Q: What does r2SCAN give for an O atom (bonded to 2 Ga; to 2 Ga and 1 Zn without the defect; 3.78 Å from the defect) at interstitial H (charge -1; as a hydroxyl; nearest metals Ga at 2.4 Å, In at 2.8 Å, In at 2.8 Å, Ga at 2.9 Å and Zn at 2.9 Å) in amorphous InGaZnO4 of low density (5.53 g/cm³) (remark: not checked against measurements; a learned potential made the glass; it may ionize in a larger cell; metals trap two of the electrons, and in HSE06 such forms are almost never as stable as charge +1; includes a lasting rearrangement of the glass; without the cell's charged background, about 0.2 eV higher per unit of positive charge; with the core hole its sign may differ)?
A: The initial-state O 1s binding-energy shift (relative to its element's mean in the defect-free film) is -0.58 eV and the initial-state O 1s binding-energy shift (relative to the same atom without the defect) is -0.58 eV.